r2SCAN meta-GGA gives LaY2ScP4 (space group P2/m, no. 10) an E_f of -1.74 eV per atom.
r2SCAN meta-GGA gives Ti8Ga2C3N3 (space group P-3m1, no. 164) a 11 component of the elastic stiffness tensor in Voigt notation of 411 GPa, a 12 component of the elastic stiffness tensor in Voigt notation of 95.9 GPa, a 13 component of the elastic stiffness tensor in Voigt notation of 107 GPa, a 33 component of the elastic stiffness tensor in Voigt notation of 357 GPa, a 44 component of the elastic stiffness tensor in Voigt notation of 150 GPa and a 14 component of the elastic stiffness tensor in Voigt notation of 4.4 GPa.
r2SCAN meta-GGA gives Li3PuSe3 (space group R-3) an unsigned on-site spin magnetic moment (Pu, w/ SOC) of 4.65 μB.
r2SCAN meta-GGA predicts that LaSc4Ag5 (space group P4/mmm, no. 123) has an unscreened intraband plasma energy of 4.44 eV, a smallest principal Drude plasma energy ħω_p of 2.93 eV, a lowest plasmon excitation energy of 11.10 eV, a Q_LSP (−ε′/ε″) at 633 nm of 0.33, a solar absorptance at zero transmittance of 39 % and a visible light transmittance of a 10 nm film of 44 %.
r2SCAN+rVV10 gives Sr3TlBi2 (space group Immm, no. 71) a Re(ε) at 633 nm of 7.1 and an imaginary part of the relative permittivity at 633 nm of 25.
r2SCAN meta-GGA gives Mg6Ir5Cu (space group Cmmm, no. 65) an unscreened intraband plasma energy of 5.62 eV, a smallest principal Drude plasma energy ħω_p of 5.07 eV, a lowest plasmon excitation energy of 16.44 eV, a Q_LSP (−ε′/ε″) at 633 nm of 0.76, a solar absorptance at zero transmittance of 30 % and a visible light transmittance of a 10 nm film of 31 %.
r2SCAN meta-GGA predicts that Ag3Bi4O12 (space group Im-3, no. 204) has an absorption cross section per unit volume of a small sphere in water from 400 to 700 nm of 24 μm²/μm³ and an absorption cross section per unit volume of a small sphere in water from 700 to 1350 nm of 13 μm²/μm³.
r2SCAN meta-GGA predicts that BaCuF5 (space group C2/m, no. 12) has an electron effective mass of 2.90 m_0.